Within DD-r2SCAN, a N-on-Si antisite defect in beta-silicon nitride (space group No. 176) (net spin 0 μB at charge -1 and 1 μB at charge -2) is found to have a mass-weighted displacement ΔQ between the charge states (-1/-2) of 1.24 amu^½ Å and a largest displacement of an atom between the charge states (-1/-2) of 0.24 Å.